First-principles data

crystal & case & method & remark & result \\
\hline
clean, distorted cubic TaN(100) surface & C atom (bonded to H, O and 2 C) of intact adsorbed iPrOH, adsorbed at an areal density of 0.65/nm² & r2SCAN ΔSCF on r2SCAN+rVV10 geometries & not checked against measurements; the thin slab distorts; the surface is metastable, as it has a lower form; the slab is probably too thin, so it may be 0.4 eV off; the hole is probably overscreened in this small cell & core-level C 1s binding-energy shift (relative to C bonded to H, O and 2 C in gaseous iPrOH, after adding the adsorbate-free surface's work function) -1.13 eV; final-state (screening) part of the C 1s shift (relative to C bonded to H, O and 2 C in gaseous iPrOH, after adding the adsorbate-free surface's work function) -2.38 eV \\
OH-terminated amorphous SiO2 (4.1 OH nm⁻²) & band of the torsion of OH bonded to Si (one mode per cell) at the reacting site after the step O-H* + SiH3(NiPr2) → O-SiH3* + HNiPr2, computational cell 1.5 nm² in area & rev-vdW-DF2 & such values missed their lab check in r2SCAN+rVV10; one small patch, and a learned potential made the glass; the product may have lower forms; less sure, as it couples to atoms that were held & ν̃_harm 520 cm-1 \\
stack of MoSe2, WSe2 and WSe2 (bottom to top) in AbA BcB CbC stacking & site letters run upward, cations lowercase and anions uppercase, layers constrained to equal in-plane lattice constants & DFT (LDA) & not checked against measurements & lattice parameter 3.250 Å; out-of-plane potential difference (top minus bottom, in vacuum) -22.3 mV; out-of-plane 2D polarisation (positive upwards) -0.197 pC/m \\
aqueous cleavage of the Ge-Ge bond of GeH2(GeH3)-GeH3 (a cluster model of germanium) by water (helped by F⁻) & 3 extra explicit H2O, [etchant] = 1 M, direct route, no adduct & ωB97M-V/C-PCM//B3LYP-D4 & this method missed its lab check; ωB97M-V's barriers for Ge and SiGe are far above those from measured etch rates & Gibbs free energy barrier at 25 °C (largest rise from the reactants or any preceding minimum) 153.7 kJ/mol; log10(k_Eyring/s⁻¹) per bond at 25 °C with 1 mol/L etchant -14.1 \\